Simulation summary

At the HSE06 hybrid DFT level, YHfZn4 (P4/mmm) shows a calculated E_gap of 0.00 eV.
At the SCAN+rVV10 level, PdPt2TeS5 (Cm) (remark: doubtful: the gap is so narrow that the bands may be crossed or inverted) shows a calculated E_gap of 0.11 eV.
At the r2SCAN+D4 level, LiBeAs (P6_3mc) shows a calculated E_gap of 1.71 eV.
According to GFN1-xTB (tight binding), wurtzite BP (P63mc) has a calculated E_gap of 2.57 eV. In the lab, BP (phase not stated) shows a band gap of 2.1 eV (approximate value).
At the PBEsol+U level, Ag2CrInO4 (C2/m) (remark: not the ground state) shows a calculated E_gap of 0.83 eV.
According to HSE06 hybrid DFT, MgAlGaSnAs4 (I-4) (pressurized to 1 GPa) has a calculated E_gap of 1.60 eV.
At the DFT (PBEsol) level, Cs2NaAsCl6 (Fm-3m) shows a calculated E_gap of 3.00 eV.
At the HSE06 hybrid DFT level, VRu2Zn (P4/mmm) (-0.5% uniaxial strain along [110]) shows a calculated E_gap of 0.00 eV.